HSE03 run on In2NP (space group No. 156), (11-20) slab, film 7.8 angstroms in thickness finished: electron affinity χ = 4.5 eV
PBE+D3 run on Ga5P2As3 (space group No. 160), (11-20) slab, film 8.0 angstroms in thickness finished: electron affinity χ = 3.8 eV